GaInPd2Ti2 [P-6m2], V_Ga^0 center, 36 atoms/cell | r2SCAN | mean outward shift of the defect site's first shell of neighbours -0.207 Å | largest shift of a host atom 1.353 Å
Ac2H4S [R-3m], V_S^0 center, 49 atoms/cell | PBEsol | mean outward shift of the defect site's first shell of neighbours -0.034 Å | largest shift of a host atom 0.092 Å
AsBeGeP [Cc], Ge_As^0 center, 40 atoms/cell | r2SCAN | mean outward shift of the defect site's first shell of neighbours 0.006 Å | largest shift of a host atom 0.070 Å
Ga3In2P2Sb3 [Cm], Ga_In^0 center (next to 2 P and 2 Sb), 30 atoms/cell | r2SCAN | mean outward shift of the defect site's first shell of neighbours -0.136 Å | largest shift of a host atom 0.138 Å